Simulation summary

PBEsol predicts that random substitution of silicon by phosphorus in cobalt disilicide (space group Fm-3m) (12.1 defects per 100 lattice sites, i.e. 18% of the Si sublattice) has a shortest P–P distance of 2.65 Å, a minimum P–Co nearest-neighbor distance of 2.19 Å, a minimum P–Si nearest-neighbor distance of 2.57 Å, a shortest Co–Co distance of 3.50 Å, a minimum Co–Si nearest-neighbor distance of 2.26 Å and a shortest Si–Si distance of 2.56 Å.

PBEsol predicts that random substitution of copper by phosphorus in copper (space group Fm-3m) (2.9 for every 100 atomic sites of the perfect crystal) has a shortest P–P distance of 2.93 Å, a minimum P–Cu nearest-neighbor distance of 2.34 Å and a shortest Cu–Cu distance of 2.46 Å.